DFT results

## [Au(NH3)3(H2O)]³⁺ complex in water, four-coordinate square planar, total spin 0
ωB97M-V/SMD//B3LYP-D4 with no outer waters results
lowest Wiberg bond order from Au to ammonia: 0.44
highest Wiberg bond order from Au to ammonia: 0.53
Wiberg bond order between Au and coordinated water: 0.31